DFT results

| compound | space group | system | functional | result |
|---|---|---|---|---|
| Y$_{2}$PtAs$_{2}$ (yttrium platinum arsenide) | P6$_{3}$mc | compare: mixture | DFT-LDA | volume in LDA 20.78 Å³ per atom; formation energy in LDA -1.396 eV per atom |
| BaRh$_{2}$Si$_{2}$ (barium rhodium silicide) | I4/mmm | compare: structure | DFT-LDA | volume in LDA 19.22 Å³ per atom; formation energy in LDA -0.908 eV per atom |
| Ti$_{4}$VN$_{4}$ (titanium vanadium nitride) | I4/m | compare: mixture | DFT-LDA | volume in LDA 9.75 Å³ per atom; formation energy in LDA -1.916 eV per atom; largest moment on an atom in LDA 0.00 μB |